Co5Si3 (P63/mcm), neutral Co vacancy (15-fold site), 32-atom cell
functional: DFT-HSE06
D(E) averaged from about 0.4 eV below to about 0.4 eV above EF: 0.157 states/eV per atom
spin polarisation in the vicinity of the Fermi level: 21.33 %
total magnetization of the cell: 21.02 μB
max. atomic spin moment ms: 1.421 μB

NiTaGe (P6̄2m), Ta_{Ni}⁰, cell size N_atoms = 27
functional: DFT-r2SCAN
D(E) averaged from about 0.4 eV below to about 0.4 eV above EF: 0.545 states/eV per atom

Ni₃CoB₂ (Fmm2), Fe_{Co}, 16.7% Fe substitution
functional: DFT-PBEsol
D(E) averaged from about 0.4 eV below to about 0.4 eV above EF: 0.776 states/eV per atom
spin polarisation in the vicinity of the Fermi level: -14.86 %
total magnetization of the cell: 4.919 μB
max. atomic spin moment ms: 1.648 μB

Ce₄N₂Se₃ (C2/c)
functional: DFT-PBEsol
D(E) averaged from about 0.4 eV below to about 0.4 eV above EF: 2.917 states/eV per atom
spin polarisation in the vicinity of the Fermi level: 65.86 %
max. atomic spin moment ms: 0.665 μB

InNi₂Sc (Fm3̄m), Nb_{Sc}, 12.5% Nb substitution
functional: DFT-PBEsol
D(E) averaged from about 0.4 eV below to about 0.4 eV above EF: 0.684 states/eV per atom

Al₂CuIr (Cmme), V_{Al}⁰ (14-fold site), cell size N_atoms = 32
functional: DFT-r2SCAN
D(E) averaged from about 0.4 eV below to about 0.4 eV above EF: 0.214 states/eV per atom

ordered ScTe₀.₅Se₀.₅ (P6̄m2)
functional: DFT (LDA)
D(E) averaged from about 0.4 eV below to about 0.4 eV above EF: 0.781 states/eV per atom

Bi₂Y₆Sb₃Te (C2/m), Sbᵢ⁰, cell size N_atoms = 36
functional: DFT-PBEsol
D(E) averaged from about 0.4 eV below to about 0.4 eV above EF: 0.269 states/eV per atom

fluorite-type CoSi₂, Re_{Si}, site fraction 1/16
functional: WC
D(E) averaged from about 0.4 eV below to about 0.4 eV above EF: 0.317 states/eV per atom

Y3Ni2Au2 (P-1)
functional: DFT-r2SCAN
D(E) averaged from about 0.4 eV below to about 0.4 eV above EF: 0.632 states/eV per atom

Fe9PtNi2 (P4/mmm), neutral Fe vacancy (next to 4 Fe and 4 Ni), 24-atom cell
functional: DFT-PBEsol
D(E) averaged from about 0.4 eV below to about 0.4 eV above EF: 1.015 states/eV per atom
spin polarisation in the vicinity of the Fermi level: -39.62 %
total magnetization of the cell: 47.86 μB
max. atomic spin moment ms: 2.729 μB

PtPdAgGa (P4mm), Pb substituting for Ga, 1 in 8
functional: DFT-HSE06
D(E) averaged from about 0.4 eV below to about 0.4 eV above EF: 0.219 states/eV per atom

HfZr3MoC5 (R3m), B substituting for C (site 3 of 5), 1 in 15
functional: DFT-r2SCAN
D(E) averaged from about 0.4 eV below to about 0.4 eV above EF: 0.244 states/eV per atom

Sc₃P (Pnma)
functional: r²SCAN+rVV10
D(E) averaged from about 0.4 eV below to about 0.4 eV above EF: 0.894 states/eV per atom

Hf3Zr2C2N3 (Cm), B substituting for C (next to 3 Hf and 3 Zr), 1 in 6
functional: DFT-PBEsol
D(E) averaged from about 0.4 eV below to about 0.4 eV above EF: 0.247 states/eV per atom

Mg3CuAl3Ge2 (P-62m)
functional: MS-PBEl
D(E) averaged from about 0.4 eV below to about 0.4 eV above EF: 0.276 states/eV per atom